We ran r2SCAN on orthorhombic Sr2PdNiAs4 [Amm2, No. 38] and found that its density of electronic states g(E) within roughly 0.2 eV on either side of the Fermi level is 0.360 states/eV per atom.

We ran HSE06 on tetragonal La4YSn3(100) [I4/mcm, No. 140] (d_slab = 12.4 Å) (remark: doubtful: it includes the strain energy of another functional's geometry) and found that its specific surface energy is 0.9 J/m2.

We ran r2SCAN on a Sc-for-Hf substitution (Sc_Hf) in cubic Hf4Co7Ge6 [Im-3m, No. 229] (1-in-8 replacement) and found that its substitution energy E_sub is -0.5 eV.

When a Ga-for-Fe substitution (Ga_Fe) in L10 NiFe [P4/mmm, No. 123] (1-in-16 replacement) is calculated with PBEsol, the density of electronic states g(E) within roughly 0.4 eV on either side of the Fermi level is 0.796 states/eV per atom, the spin polarization around the Fermi energy is -28.93 %, the total magnetization of the cell is 47.81 μ_B and the largest local magnetic moment (spin contribution) is 2.599 μ_B.

When a (11-20) film of MgCd2HgTe4 (about 9 Å thick, with S for the outermost Te) is calculated with LDA, the electron affinity is 4.9 eV.

We ran PET-OMAD-S (machine-learned potential) on the (100) surface of ScTiN [Pnma] (5.3 Å film) (remark: doubtful: the cells may differ in a second way, such as a distortion that only some of them made, so their differences needn't come from the stated change) and found that its specific surface energy is 1.6 J/m2.

When cubic MnRuIrGe(110) [F-43m, No. 216] (d_slab = 4.2 Å) is calculated with PBEsol (remark: doubtful), the spin polarization around the Fermi energy is 51.27 %.

We ran LDA on the (010) surface of BaPtAuBiSb [P21/m] (9.6 Å film) and found that its work function φ is 3.9 eV.